Calculations on a Cl atom (in Cl4Mo; bonded to Mo, and to Ti of the surface; one of 4 alike) of the adsorbed product of the step MoCl5 → MoCl4* + Cl* on bare (100) face of TiN (coverage 0.86 per nm²) with r2SCAN+rVV10 (remark: the product may have lower forms) yield a bond length d(Cl-Mo) of 2.44 angstrom, a distance from adsorbate Cl to the bonded surface Ti atom of 2.46 angstrom and a height along the surface normal, measured from the adsorbate-free slab's topmost heavy atom of 2.5 angstrom. With PBE0-D3(BJ) on r2SCAN+rVV10 geometries, we obtain for one CO2 molecule in H-containing amorphous SiBCN (8 at.% H, simulated as Si₂₈B₂₄N₅₄C₈H₁₀) (at one cell's lowest site, centred 2.78 Å from the nearest atom of the undisturbed glass, closest contact O to H 2.21 Å) (remark: not checked against measurements; the glass is a bond-switching model; for the intact gas, which may also react with the glass) a dissolution energy (referenced to the free gas, negative if favorable) of -0.53 eV. With DD-RSH-CAM, we obtain for a F interstitial defect in c-BP (remark: a lower state may be missing; this method missed its lab check) a highest stable charge q of 1 e and a lowest stable defect charge state of -1 e. Calculations on an O atom (bonded to 2 Al at 1.84 to 1.85 Å and 1 In at 2.13 Å; 3.7 Å from the defect's centre; 1.6 Å into the amorphous Al2O3 from the interface) at an O vacancy with added 2 H (charge +4; 0.3 Å into the amorphous InGaZn4O7 from the interface) in a stack of a-Al₂O₃/a-InGaZn₄O₇ stack with HSE (remark: one small model of the interface; includes a wider rearrangement of the stack; atoms move off their sites; the passivant doesn't stay bonded at the defect) yield an IAO partial charge on O in the ground state of -0.87 e. With RPA@r2SCAN on r2SCAN+rVV10 geometries, we obtain for the P42/nmc tetragonal modification of HfO₂ (stress-free) (remark: the same calculation in r2SCAN+rVV10 missed its lab check) an energy relative to the polar orthorhombic Pca2_1 phase of 74.4 meV per formula unit. Calculations on the reaction Zn* + 2 F* + THF(g) → Zn vacancy + ZnF2(THF)(g) at a top Zn atom (originally bonded to 4 F and 1 O) on fluorinated wz-ZnO(101̄0), 11.9 F nm⁻² (1.34 nm² cell) with HSE06-D3(BJ)//r2SCAN+rVV10 (remark: not checked against measurements; the surface is metastable, as it has a lower form) yield an overall reaction energy per removed atom of 1.79 eV. Calculations on In–O bond cleavage in InF₂(H₂O)-OIn(OH)₂(H₂O) (a cluster model of In₂O₃) by HF together with H₃O⁺ in aqueous solution (3 further explicit waters, etchant at 1 mol/L, its parts already together, a path on which the metal first binds the new group) with ωB97M-V/SMD//B3LYP-D4 (remark: this method missed its lab check; in ωB97M-V/SMD it lies below a neighboring minimum, so is no barrier from that side; includes the metal's uptake of water; the metal may hold too few waters; forms with a further bridge, which can be much lower, were left out) yield a ΔG‡(TS2) with respect to the separated reactants for In–O bond scission at 25 °C of -105.3 kJ mol⁻¹. Calculations on gaseous NbOBr (name: bromooxoniobium) with ωB97M-V//ωB97X-D3(BJ) (remark: not checked against measurements) yield a vertical ionization potential of 7.97 eV, an adiabatic ionization potential of 7.84 eV, a vertical electron affinity of 1.49 eV, an electron affinity E(optimized neutral) − E(optimized anion) of 1.69 eV and a vertical detachment energy of the anion of 1.79 eV.